Calculated properties

At the r2SCAN meta-GGA level, the La7YAl8O24(110) surface (Pm-3m, no. 221) (remark: perhaps lowered by a distortion) shows a surface energy per unit area of 1.99 J/m2.
According to r2SCAN meta-GGA, Ra2As2O7 (P-1, no. 2) has a calculated electronic band gap of 4.17 eV.